| crystal | symmetry | system | theory | remark | result |
|---|---|---|---|---|---|
| RbSmO₂ | No. 166 | Cl_O defect, under the most favorable growth conditions for the defect | r2SCAN with HSE06 band edges | further charges may be stable | ΔE_f(q = +1) with the Fermi energy at the VBM -1.28 eV |
| NiPt2Cu2 | C2/m | - | DFT-r2SCAN | - | V_zz(Pt) -5.03 ×10²¹ V/m²; asymmetry parameter of the electric field gradient at Pt 0.37 |
| HfZrS₆ | No. 6 | - | HSE06 with spin–orbit coupling | - | relaxation-time-normalized electrical conductivity of the undoped crystal along its most conductive axis at 900 K 0.00016 ×10¹⁸ per Ω m s; σ/τ (no doping, second principal direction, T = 900 K) 3.9e-05 ×10¹⁸ per Ω m s; intrinsic conductivity per relaxation time σ/τ at 900 K along the least conductive axis 5.7e-06 ×10¹⁸ per Ω m s |
| ZnInMoF6 | P312 | - | r2SCAN+U | - | 298 K rms displacement ⟨u_c²⟩^(1/2) of zinc atoms 0.166 Å; 298 K rms displacement ⟨u_⊥c²⟩^(1/2) of zinc atoms 0.117 Å; 298 K rms displacement ⟨u_c²⟩^(1/2) of indium atoms 0.180 Å; 298 K rms displacement ⟨u_⊥c²⟩^(1/2) of indium atoms 0.177 Å; 298 K rms displacement ⟨u_c²⟩^(1/2) of molybdenum atoms 0.146 Å; 298 K rms displacement ⟨u_⊥c²⟩^(1/2) of molybdenum atoms 0.111 Å |
| BaCu₂SnSeS₃ | No. 1 | - | r2SCAN+rVV10 | - | single-axis rms displacement u_rms (Ba, 0 K) 0.042 Å; single-axis rms displacement u_rms (Cu, 0 K) 0.057 Å; single-axis rms displacement u_rms (Sn, 0 K) 0.040 Å; single-axis rms displacement u_rms (Se, 0 K) 0.046 Å; single-axis rms displacement u_rms (S, 0 K) 0.055 Å |
| LaAuSe2 | Pbcm | - | r2SCAN+rVV10 | - | Au NQCC (absolute value) 529 MHz; highest Au NQR frequency 274 MHz |
| zinc metastannate (ZnSnO₃) | No. 167 | valence-band holes | HSE06 with spin–orbit coupling | - | Seebeck coefficient S at T = 600 K and doping concentration 1e+18 cm⁻³ 808 uV/K; Seebeck coefficient S at T = 600 K and doping concentration 1e+19 cm⁻³ 610 uV/K; Seebeck coefficient S at T = 600 K and doping concentration 1e+20 cm⁻³ 412 uV/K; Seebeck coefficient S at T = 600 K and doping concentration 1e+21 cm⁻³ 217 uV/K |
| VAuGa | P4/nmm | - | DFT-r2SCAN | - | V_zz(Au) -11.2 ×10²¹ V/m²; asymmetry parameter of the electric field gradient at Au 0.00 |
| Mg6SnO8 | Fm-3m | Ho on Mg's site, in the growth that favours it most | r2SCAN with HSE06 band edges | further charges may be stable; The perfect crystal gains by a distortion that a defect or a carrier set off in another calculation, so it is probably unstable at 0 K, and these numbers are for the undistorted form | formation energy ΔE_f with the Fermi level at the center of the bandgap 1.05 eV |
| SrPdPtAl₅ | No. 44 | - | DFT-r2SCAN | - | V_zz(Pt) -1.66 ×10²¹ V/m²; asymmetry parameter of the electric field gradient at Pt 0.57 |
| Sr₅Pd₂Au₂ | No. 64 | - | DFT-r2SCAN | - | Au NQCC (absolute value) 21.1 MHz; highest Au NQR frequency 10.6 MHz |
| YIrC | No. 131 | - | DFT-r2SCAN | - | V_zz(Ir) -73.9 ×10²¹ V/m²; asymmetry parameter of the electric field gradient at Ir 0.15; Ir NQCC (absolute value) 1459 MHz; highest Ir NQR frequency 732 MHz |